Simulation summary

stannite-type SnZnCu2S4, substitutional W impurity at the Sn site, 1 in every 5 substituted | DFT-HSE06 | a: 5.425 Å | length of lattice vector c: 10.89 Å | ⟨dNN⟩ (dopant site, 4-fold coordination): 2.310 Å | volume change per atom: -0.776 %
barium lutetium tungsten oxide Ba2LuWO6 (space group Fm-3m, cubic), substitutional Sr impurity at the Lu site, 1 in every 4 substituted | r2SCAN+SOC (remark: doubtful: it includes the strain energy of another functional's geometry) | ΔE_sub: 1.93 eV
copper manganese bismuth selenide CuMnBiSe3 (space group P21/m, monoclinic) | DFT-r2SCAN (remark: not the ground state; doubtful: the gap is so narrow that the bands may be inverted) | electron band mass: 0.39 mₑ
Hf3Pd3Zn2 intermetallic (space group P63/mcm, hexagonal), substitutional Cu impurity at the Zn site, 1 in every 8 substituted | DFT-r2SCAN | a: 7.840 Å | length of lattice vector c: 5.175 Å | ⟨dNN⟩ (dopant site, 8-fold coordination): 2.682 Å | volume change per atom: -0.228 %
CuSn4 intermetallic (space group P4/nbm, tetragonal), (100)-oriented surface, 9.4 Å thick film | DFT (LDA) | density of electronic states g(E) within roughly 0.2 eV on either side of the Fermi level: 0.462 states/eV per atom
WNb6C2N5 (space group P1, triclinic), neutral N on the C site (next to 6 Nb), 28-atom cell, μi = μi(pure element) | BEEF-vdW (remark: doubtful: it includes the strain energy of another functional's geometry) | formation energy: -1.72 eV
ordered Ge0.5Si4.5C (space group Pmm2, orthorhombic), neutral Si monovacancy (site 6 of 9), 48-atom cell, μi = μi(pure element) | DFT-r2SCAN | formation energy: 2.20 eV
Co6Ga4Sn3Ge (space group C2) | DFT-r2SCAN | average bond length from Ge to its 12 closest atoms: 2.707 Å | average bond length from Sn to its 12 closest atoms: 2.770 Å
Y2RuIr3Ga4 intermetallic (space group P-4m2, tetragonal), neutral Ir on the Ga site (site 1 of 3), 30-atom supercell | DFT-r2SCAN | mean radial displacement of the defect's first coordination shell (positive outward): 0.057 Å | max. displacement of host atoms: 0.064 Å
zirconium tin selenide ZrSn2Se6 (space group P-31m, trigonal), two-dimensional crystal, 1 layer thick | r2SCAN+D3(BJ) | theoretical minimum direct band gap: 0.924 eV
rubidium lithium palladium fluoride RbLiPdF6 (space group P312, trigonal), neutral interstitial H atom, 27-atom cell, μi = μi(pure element) | SevenNet-0 (machine-learned potential) | formation energy: -1.14 eV
ordered KIn0.5Ga0.5Te2 (space group I-4, tetragonal) | SevenNet-0 (machine-learned potential) | formation enthalpy: -0.69 eV per atom